{"compound": "rhombohedral HfHgS₂", "space_group": "R3̄m", "method": "r2SCAN+rVV10", "theoretical bandgap [eV]": 0.36}